Calculated properties

amorphous In₂O₃ (a-In₂O₃), O atom (bonded to 4 In; 3.85 Å from the defect) at an O vacancy holding one H (charge -1; as H on metal; the missing O was bonded to 4 In; nearest metals In at 1.9 Å, In at 2.2 Å, In at 2.4 Å, In at 2.4 Å and In at 3.4 Å) / HSE06 on r2SCAN geometries (remark: such values missed their lab check; a learned potential made the glass; it may ionize in a larger cell; metals trap two of the electrons, and in HSE06 such forms are almost never as stable as charge +1; includes a lasting rearrangement of the glass) / C_Q(¹⁷O): 3.34 MHz
Si on C's site near the interface of nitrided SiO2 on the polar faces of 4H-SiC, 0.4 Å into the 4H-SiC from interface 2, the C face, (000-1), of 4H-SiC against nitrided SiO2, at a site bonded to 1 O + 3 Si / hybrid DFT (HSE06) (remark: one site in one model; one charge is only metastable; includes a wider rearrangement of the stack; not converged with the cell's size; this method missed its lab check) / Et − Ev (+2/+1), 4H-SiC: -0.18 eV / depth of the +2/+1 charge transition level below the conduction band edge of 4H-SiC: 3.31 eV / trap energy ET − EV for the +2/+1 transition, with respect to the a-SiO₂ valence band: 2.09 eV / trap level (+2/+1) below EC of a-SiO₂: 5.38 eV
wurtzite gallium mononitride, Fe(Ga)-P(N) associate, charge +1, spin 2, about C3v symmetry, nucleus: Ga with 4 N at 1.96 Å, 5.58 Å from the atom with the most spin / PBEsol on HSE06 geometries (remark: may be spin-contaminated; the isotropic part lacks core polarization) / isotropic hf interaction constant a of ⁶⁹Ga: -1.79 MHz / dipolar hyperfine coupling T(⁶⁹Ga) (A∥ = A_iso + 2T): 0.07 MHz
bare α-Al2O3(0001), F atom (bonded to Al of the surface) of intact adsorbed SF4, coverage 0.73 per nm² / r2SCAN ΔSCF on r2SCAN+rVV10 geometries (remark: not checked against measurements; partly dissociated, with a bond stretched by over 18%; at best metastable, as a reacted form is lower; less sure, as electrons probably drifted into a level that the hole pulls down) / F 1s core-electron binding energy shift (ΔCEBE) from F attached to S by a bond of 1.66 Å in gaseous SF₄: -1.96 eV / final-state (screening) part of the F 1s shift (relative to F bonded to S in gaseous SF4, 1.66 Å from its heavy neighbour): -1.66 eV
gas-phase silylation Pt(CH₃)₂(cod) + SiHCl₃ → Pt(SiCl₃)(CH₃)(cod) + CH₄, cod: 1,5-cyclooctadiene / transition-state theory with Eckart tunneling on PW6B95-D3(BJ)//ωB97X-D3(BJ) (remark: not checked against measurements) / log10 of the bimolecular rate constant in cm³/(molecule·s) at 100 °C (high-pressure limit): -24.4 / log10 of the bimolecular rate constant in cm³/(molecule·s) at 200 °C (high-pressure limit): -22.6 / log10 of the bimolecular rate constant in cm³/(molecule·s) at 300 °C (high-pressure limit): -21.5 / log10 of the bimolecular rate constant in cm³/(molecule·s) at 400 °C (high-pressure limit): -20.7
wurtzite beryllium monoxide in P6₃mc, point defect Se(O), atoms exchanged with reservoirs of the pure elements / rev-vdW-DF2 with HSE06 band edges (remark: not converged with the cell's size; not checked against measurements) / formation energy with the Fermi level at midgap: 8.96 eV / energetically most favorable charge state, Fermi level halfway between VBM and CBM: 0.00 e
amorphous Ga-Zn-O with Ga:Zn = 5:1, Ga atom (bonded to 5 O; 2.38 Å from the defect) at interstitial H (charge +1; as a hydroxyl; nearest metals Ga at 2.4 Å, Ga at 2.4 Å, Ga at 2.6 Å, Zn at 2.7 Å and Zn at 3.1 Å) / DFT (r2SCAN) (remark: such values missed their lab check; a learned potential made the glass) / ⁷¹Ga NMR quadrupolar coupling parameter C_Q: 12.9 MHz / electric-field-gradient (EFG) asymmetry η: 0.43
NbN (niobium(III) nitride) in Fm-3m, compressive loading in the [100] direction, uniaxial stress state / DFT (r2SCAN) (remark: in r2SCAN the structure is unstable, or nearly so, even before it's strained) / small-strain Young's modulus: 649 GPa
Rh(acac)(cod) adsorbed on Rh(111) precovered with 15.9 Zn per nm², 1.57 nm² cell, acac: acetylacetonate, cod: 1,5-cyclooctadiene / optB88-vdW//rev-vdW-DF2 (remark: the same calculation in rev-vdW-DF2 missed its lab check on clean surfaces) / adsorption energy ΔE_ads (exothermic negative): -1.08 eV
step Ir(acac)(CO)₂* → Ir(CH₃C(O)CC(CH₃)O)(CO)₂* + H* on the (211) surface of iridium precovered with 6.6 CH₃ species per square nanometre, 1.82 nm² cell, acac: acetylacetonate / optB88-vdW//rev-vdW-DF2 (remark: the same calculation in rev-vdW-DF2 missed its lab check on clean surfaces' barriers) / forward activation barrier from the adsorbed reactant: 0.08 eV / apparent activation energy relative to the gas-phase reactant: -1.38 eV / TS energy shift, covered minus clean surface, gas-referenced: 1.74 eV
β-gallium sesquioxide, Be(Ga)-Liᵢ associate, charge 0, on the Ga site with 4 O at 1.84 to 1.87 Å, atom: Li with 4 O at 1.79 to 1.94 Å, 1 Ga at 2.26 Å and 1 Be at 2.27 Å, part of the defect / HSE06 ΔSCF on r2SCAN geometries (remark: such values missed their lab check, which had only other elements) / Li 1s core-level shift with respect to Li_Ga in the -2 charge state: 1.31 eV
aqueous cleavage of the Si-O bond of Si(OH)3-OPO(OH)2 (a cluster model of phosphosilicate glass) by F⁻ with NH4⁺, 3 additional explicit water molecules, 1 M preassociated etchant, associative pathway / LC-ωPBE-D3(BJ)/SMD//B3LYP-D4 (remark: this method missed its lab check) / relative Gibbs energy of the pre-reactive complex (25 °C, separated reactants as zero): -29.3 kJ mol⁻¹ / ΔG_TS1 relative to the sum of the isolated reactants (Si–F bond making, T = 25 °C): 6.5 kJ mol⁻¹ / Gibbs free energy of the intermediate (adduct) relative to the separated reactants at 25 °C: -32.7 kJ mol⁻¹ / Gibbs energy at 25 °C of the second transition state, where the silicon–oxygen bond breaks, referenced to infinitely separated reactants: -19.8 kJ mol⁻¹ / Gibbs free energy of the product complex relative to the separated reactants at 25 °C: -41.2 kJ mol⁻¹
interstitial hydrogen in amorphous indium gallium magnesium oxide (In:Ga:Mg = 1:1:1), model 5 (154 atoms/cell), Fermi level at EC, reservoir ½H₂ / hybrid DFT (HSE06) (remark: a learned potential made the glass; not checked against measurements) / formation energy of the most favorable site in the +1 charge state: -1.18 eV / ΔEf(q = -1) at the lowest-energy site, with q = -1 limited to the hydride: 0.46 eV / formation energy of the charge -1 defect at its most stable site as an OH group with two electrons trapped alongside: -0.22 eV
sphalerite (zinc monosulfide), Ag(Zn)-Al(Zn) associate, in the q = 0 charge state / DFT (r2SCAN) (remark: such values missed their lab check, which had only other elements) / initial-state S 2p BE shift vs. pristine bulk (one atom, 1.4 Å from defect center): -0.04 eV / initial-state S 2p core-level binding-energy shift relative to the perfect crystal, averaged over 2 atoms 3.0 Å from the defect center: 0.36 eV / initial-state S 2p core-level binding-energy shift relative to the perfect crystal, averaged over 2 atoms 3.1 Å from the defect center: -0.47 eV / initial-state Zn 2p core-level binding-energy shift relative to the perfect crystal, averaged over 4 atoms 3.3 Å from the defect center: 0.00 eV / initial-state S 2p BE shift vs. pristine bulk (one atom, 4.0 Å from defect center): 0.38 eV / initial-state S 2p BE shift vs. pristine bulk (one atom, 4.2 Å from defect center): -0.52 eV
TiSi₂ (titanium disilicide) in Cmcm, point defect Arᵢ, Ar partial pressure 1 bar, compound phases not considered / PBEsol on rescaled r2SCAN geometries (remark: not checked against measurements; the lowest interstitial has a host atom off its site, which may take a high barrier to reach; the small cell strains the interstitial, raising its energy) / base-10 logarithm of the solid solubility of argon at 100 °C in atoms per matrix atom: -150.4 / base-10 logarithm of the solid solubility of argon at 400 °C in atoms per matrix atom: -86.5 / base-10 logarithm of the solid solubility of argon at 800 °C in atoms per matrix atom: -56.8
SiHN(C(CH₃)(NCH₃))(CH₃) adsorbate on the Ni/Si-terminated NiSi (010) facet (Miller indices for b < a < c) / rev-vdW-DF2 / minimum adsorbate–surface N–Si distance: 1.78 angstrom / minimum adsorbate–surface C–Si distance: 2.02 angstrom / minimum adsorbate–surface N–Ni distance: 2.12 angstrom / minimum adsorbate–surface Si–Ni distance: 2.25 angstrom / d_min(Si_ads-Si_surf): 2.27 angstrom / longest intra-adsorbate C-N bond length: 1.53 angstrom
zinc-blende carborundum, vanadium atom occupying a Si lattice site, ground-state configuration in each charge state / DFT (r2SCAN) (remark: not checked against measurements) / charge-state transition level (+1/0) referenced to the VBM: 1.07 eV / dε(+1/0)/dP, referenced to the VBM: 11 meV/GPa / d[EC − ε(+1/0)]/dP: -13 meV/GPa
reaction Pt(CH3)3(Cp)* + H* → Pt(CH3)3* + CpH* on Pt(111) / harmonic transition-state theory on r2SCAN+rVV10//rev-vdW-DF2 (remark: the same calculation in rev-vdW-DF2 missed its lab check on barriers; only an estimate, as no saddle converged) / log10 of the forward reaction rate per site in s⁻¹ at unit coverages and 200 °C: 6.6 / log10 of the forward reaction rate per site in s⁻¹ at unit coverages and 300 °C: 7.9 / log10 of the forward reaction rate per site in s⁻¹ at unit coverages and 400 °C: 8.8 / 300 °C reverse rate constant per site at unit coverages, log10(k/s⁻¹): -11.1
gaseous AlCl(OtBu), name: (tert-butoxo)chloroaluminium / G0W0@ωB97X-D3(BJ)//ωB97X-D3(BJ) (remark: not checked against measurements) / BE of occupied level 13 (levels counted from the highest, degeneracies grouped): 16.3 eV / BE of occupied level 14 (levels counted from the highest, degeneracies grouped): 18.9 eV / BE of occupied level 15 (levels counted from the highest, degeneracies grouped): 22.6 eV / BE of occupied level 16 (levels counted from the highest, degeneracies grouped): 24.7 eV / BE of occupied level 17 (levels counted from the highest, degeneracies grouped): 25.0 eV / BE of occupied level 18 (levels counted from the highest, degeneracies grouped): 30.5 eV
gas-phase protolytic ligand exchange between TaI₅ and CH₃CH(CH₃)OH forming Ta(CH₃CH(CH₃)O)I4 and HI / r2SCAN-D4//ωB97X-D3(BJ) (remark: the same calculation in ωB97M-V missed its lab check on transition metals' reaction enthalpies) / molar reaction enthalpy ΔrH at T = 298 K: -65.1 kJ mol⁻¹
hydroxylated (-111) face of monoclinic-phase HfO₂ bearing 2.3 terminal and 2.3 bridging OH groups per square nanometer, Cl atom (in Cl5W; bonded to W; Cl-W 2.32 Å; one of 2 alike) of reacted WCl6 (split into Cl5W (on Hf and O) and Cl (on Hf)), 0.76 nm⁻² coverage / r2SCAN ΔSCF on r2SCAN+rVV10 geometries (remark: not checked against measurements; other products may be lower) / ΔBE_initial(Cl 2p3/2) vs. Cl bonded to W in WCl₆(g): -1.04 eV
uncovered (111) face of aluminum, C atom (in C5H7CuO2; bonded to O and 2 C; one of 2 alike) of the adsorbed product of the step Cu(acac)2 → Cu(acac)* + acac*, 0.91 nm⁻² coverage / RPBE ΔSCF on r2SCAN+rVV10 geometries (remark: its lab check passed, but had no case like this; the product may have lower forms; a charge-transfer final state, so the main line may lie higher) / C 1s BE (vs. EF, one-point calibration to experiment): 285.86 eV
single Nb adatom at a close-packed step on Nb(110) / r2SCAN+rVV10 (remark: the slab's magnetism may be an artefact) / energy change for attachment to the step from the lower terrace, relative to the terrace site: -1.227 eV
gaseous InCl2(OSiH3), name: dichloro(siloxo)indium / binary-encounter-Bethe (BEB) theory on G0W0 levels//ωB97X-D3(BJ) (remark: not checked against measurements) / total electron impact ionisation cross-section at 100 eV: 15.6 Å² / total electron impact ionisation cross-section at 200 eV: 12.5 Å² / total electron impact ionisation cross-section at 500 eV: 7.49 Å² / total electron impact ionisation cross-section at 1000 eV: 4.58 Å²
rutile-phase GeO₂ (space group P42/mnm) with 4.17% of the Ge atoms replaced by Sb (1.5×10²¹ cm⁻³), neutral dopants arranged periodically, fixed undoped r2SCAN cell, without spin-orbit interaction / HSE06 on r2SCAN geometries (remark: this method missed its lab check) / m*_opt (electrons): 0.444 mₑ / Drude plasma frequency: 2.15 eV
O vacancy near the Al₂O₃/As-terminated In₀.₅Ga₀.₅As(001) interface, 1.8 Å deep in a-Al₂O₃ from interface 1 (top As-terminated (001) surface of In₀.₅Ga₀.₅As) / HISS (remark: one site in one model; shallow levels aren't counted) / thermodynamically stable charge state for all Fermi levels in the In₀.₅Ga₀.₅As gap: 0.00 e
gaseous TaCl4(Me-amd), name: tetrachloro(N,N'-dimethylacetamidinato)tantalum / binary-encounter-Bethe (BEB) theory on Hartree-Fock orbitals with an ωB97M-V threshold (remark: not checked against measurements) / electron collisional ionisation rate coefficient in a Maxwellian plasma with kT_e = 2 eV: 5.3e-16 m³/s / electron collisional ionisation rate coefficient in a Maxwellian plasma with kT_e = 3 eV: 4.8e-15 m³/s / electron collisional ionisation rate coefficient in a Maxwellian plasma with kT_e = 5 eV: 3.4e-14 m³/s / electron collisional ionisation rate coefficient in a Maxwellian plasma with kT_e = 10 eV: 1.9e-13 m³/s
shorted capacitor of polar (Pca21) Hf0.5Zr0.5O2 (001) on Ti-ended TiN(111) and under Ta-ended TaN(111), 8 cation planes thick, ordered alloy, rock-salt TiN and rock-salt TaN strained to fit the film, abrupt single-domain model, polarization counted from cubic fluorite, polarized away from the top interface, at the interface that the polarization points toward / r2SCAN+rVV10 (remark: not checked against measurements; an electrode reconstructed; the film became distorted at an interface; the film reconstructed here) / number of contacts per unit area between film Zr and electrode Ti atoms: 13.9 per nm² / minimum Zr(film)–Ti(electrode) interatomic distance d_min: 2.88 angstrom / mean contact distance d(Zr_film–Ti_electrode): 3.37 angstrom
diamond cubic elemental silicon, Al(Si)-Au(Si) associate, ground-state configuration in each charge state / hybrid DFT (HSE06) / ΔEf (q = +1, EF = E_VBM) at a hydrostatic volume change ΔV/V0 = -1.5%: 72 meV / ΔEf (q = +1, EF = E_VBM) at a hydrostatic volume change ΔV/V0 = +1.5%: -73 meV / change in defect formation energy at -2% biaxial strain in the (001) plane, most favorable orientation, charge state +1, Fermi level at the VBM: 79 meV / change in defect formation energy at +2% biaxial strain in the (001) plane, most favorable orientation, charge state +1, Fermi level at the VBM: -56 meV / formation energy at -1% strain under [110] uniaxial stress relative to the unstrained crystal, charge state +1, energetically most favourable orientation, Fermi level at the valence band maximum: 58 meV / formation energy at +1% strain under [110] uniaxial stress relative to the unstrained crystal, charge state +1, energetically most favourable orientation, Fermi level at the valence band maximum: -63 meV
reactant complex of the gas-phase protolysis WH2Cp2 + HBr → WH2CpBr + CpH, multiplicity = 1 / ωB97X-D3(BJ) / H-C bond distance (bond that forms during the reaction): 2.71 angstrom / Mayer bond order of the H–C bond formed in the reaction: 0.00
single Fe adatom on α-cristobalite SiO2(101) with 4.9 single silanols per nm², unreacted adsorbed state / HSE06+D3(BJ)//r2SCAN+rVV10 (remark: the same calculation in r2SCAN+rVV10 missed its lab check) / energy gain on adsorption of an isolated atom, E(slab) + E(free atom) − E(adatom/slab): 0.57 eV
tetragonal (P42/nmc) HfO2 with Ba on 6.25% of the cation sites and Ta on 12.5% of the cation sites, stress-free, one quasi-random Hf26Ta4Ba2O64 cell / r2SCAN+rVV10 (remark: the tetragonal cell is distorted, and is tetragonal only on average) / Z*(Ta), mean: 6.20 e / Z*(Hf), mean: 5.26 e / Z*(Ba), mean: 2.88 e / Z*(O), mean: -2.61 e